When monoclinic PtPdCo2Si2Ge2 (space group Pm) is calculated with MACE-MPA-0 (machine-learned potential), the cell volume per atom is 14.1 A^3/atom.
We ran PBEsol on PdSeS (space group P21/c) and found that its cell volume per atom is 19.6 A^3/atom.
When orthorhombic K4BiSbO5 (space group Amm2) is calculated with MACE-MPA-0 (machine-learned potential), the cell volume per atom is 23.2 A^3/atom.
When tetragonal LiFeP (space group P4/nmm) is calculated with PET-OMat-S (machine-learned potential), the cell volume per atom is 13.3 A^3/atom.